Formula	Space group	Method	Volume [Å³ per atom]
orthorhombic Nb3Ru	Immm	WC	16.4
orthorhombic La3In2	Immm	hybrid DFT (HSE06)	32.7